Computed values

In₂O₃ (Ia-3) at a substitutional Zr doping level of 1.9×10²¹/cm³ (6.25% of In positions), periodic array of neutral dopants, site beside 6 O, at the undoped r2SCAN lattice, site symmetry 2 | DFT (r2SCAN) (remark: not checked against measurements; another form is close in energy, and other methods may prefer it) | linear lattice strain per unit dopant concentration: 1.52 Å3 | computed ΔEg from dopant-induced strain only: -0.049 eV
Si3Ge (P-4m2) with C on 4.17% of the Si sites (1.5×10²¹ cm⁻³), ordered alloy, periodic array of neutral dopants, site beside 4 Si, at the undoped r2SCAN lattice, site symmetry -42m | DFT (r2SCAN) (remark: not checked against measurements; another form is close in energy, and other methods may prefer it) | linear lattice strain per unit dopant concentration: -8.14 Å3 | computed ΔEg from dopant-induced strain only: -0.086 eV